First-principles data

Q: What does DFT-r2SCAN give for a pair made of a missing Sc atom and a missing O atom in cubic scandium oxide (q = -3, Sc site (6 × O, 2.12 Å)) (remark: the vacancy's electrons may be shared out unevenly)?
A: The Bader effective charge of an individual Sc atom at a distance of 3.2 Å from the defect center is 2.05 e, the Bader effective charge of an individual O atom at a distance of 3.3 Å from the defect center is -1.40 e, the Bader charge on a single O atom at 3.4 Å from the defect centre, the lower of 2 distinct values there is -1.39 e, the net Bader charge of one oxygen atom located 3.4 Å from the center of the defect, for the higher-valued of 2 kinds of site there is -1.31 e, the Bader effective charge of an individual Sc atom at a distance of 3.4 Å from the defect center is 2.06 e and the Bader effective charge of an individual O atom at a distance of 3.5 Å from the defect center is -1.41 e.